Computed values

Compound	Space group	Method	Result
K₂Mn₂(P₂O₇)F₂	Pbcn, orthorhombic	r²SCAN+U	E_form -2.64 eV atom⁻¹
Ba₃TaP₄	Pnma, orthorhombic	r²SCAN+rVV10	atomic volume 28.9 Å^3/atom
LiHgGaCl₄	C2/m, monoclinic	r²SCAN+rVV10	energy above the convex hull 98 meV/atom; E_coh 2.85 eV atom⁻¹; mass density 3.72 g/cc; formation enthalpy with spin-orbit coupling -1.315 eV atom⁻¹
FeAl	Imma	DFT (r2SCAN)	volume-normalised absorption cross-section of a small spherical particle in water over 400–700 nm 14 μm²/μm³; volume-normalised absorption cross-section of a small spherical particle in water over 700–1350 nm 5.2 μm²/μm³
PrPd2Si2	I4/mmm	DFT (r2SCAN)	ωp 5.52 eV; vF,rms 7.07 ×10⁵ m/s; electrical resistivity times electron MFP 11.7 ×10⁻¹⁶ Ω m²; ħω_p,min 4.78 eV; largest principal plasma frequency 6.76 eV; electrical resistivity times electron mean free path (ρ·λ) for transport along the best axis 8.21 ×10⁻¹⁶ Ω m²
LiAgMgCl₄	Imma, orthorhombic	DFT (r2SCAN)	average volume of lithium atoms by Bader partitioning 3.8 Å^3; average volume of silver atoms by Bader partitioning 23.5 Å^3; average volume of magnesium atoms by Bader partitioning 5.6 Å^3; average volume of chlorine atoms by Bader partitioning 30.3 Å^3
Tl₂TiO₃	Pnma, orthorhombic	DFT (r2SCAN)	NN Ti–O separation 1.78 Å; NN Tl–O separation 2.42 Å
K₂CeCu₂S₄	C2/m, monoclinic	DFT (r2SCAN)	E_form -1.38 eV atom⁻¹
MgZn₂Cl₆	Ibam, orthorhombic	r²SCAN+rVV10	theoretical min. direct gap 5.12 eV
Rb₄Ag₂BiAs	Amm2, orthorhombic	r²SCAN+rVV10	energy separation between the two highest valence bands 0.09 eV
RhCu2Au	P4/mmm	DFT (r2SCAN)	worst-axis resistivity scaling figure of merit ρ0 × λ 15.4 ×10⁻¹⁶ Ω m²
Fe3PdPt12	P4/mmm	DFT (r2SCAN)	Fermi-level DOS including spin-orbit effects 0.70 per eV per atom